With PBE, we obtain for a sheet of ZrSnS4 (+2% uniaxial strain in its plane, at right angles to a shortest lattice vector, other dimensions held) a lowest q = 0 optical phonon frequency ν_opt (minus sign if imaginary) of 26.45 cm^-1.
Calculations on ordered ZnTe0.5Se0.5 in P-6m2 with SevenNet-l3i5 (machine-learned potential) yield a lowest q = 0 optical phonon frequency ν_opt (minus sign if imaginary) of -62.61 cm^-1.